First-principles data

With r2SCAN shifted to the HSE06 gap, we obtain for MoNaKO4 in P21/m an onset of direct absorption at 1 per μm of 6.12 eV, a theoretical onset above band gap of 0.10 eV, an onset of direct absorption at 10 per μm of 6.18 eV, a direct absorption at 589 nm of 0.00 per μm and an efficiency of an ideal solar cell 0.5 μm thick by direct absorption of 0.0 %.